First-principles data

We ran DD-PBE0 on the O-site F dopant in low-density a-InGaZnO4 (5.53 g/cc) (O site with d(O–Ga) = 1.85 Å and d(O–Zn) = 1.87, 1.97 Å in the defect-free cell, εF at CBM, μ = ½E(F2) and ½E(O2)) (remark: a learned potential made the glass; not checked against measurements; one site in one model) and found that its ΔEf (charge +1) is -0.96 eV.